DFT results

[PBEsol ΔSCF on r²SCAN+rVV10 geometries] bare monoclinic ZrO2(-111), surface Zr atom (bonded to 5 O, and to Cl of the adsorbate; 0.8 Å below the adsorbate-free surface's top heavy atom) beside reacted AlCl3 (split into AlCl2 (on O and Zr) and Cl (on Zr)), coverage 0.75 per nm² (remark: its lab check passed, but had no case like this; other products may be lower; less sure for a transition metal in a compound): core-level Zr 3d5/2 binding-energy shift (relative to the substrate's own line) = -0.03 eV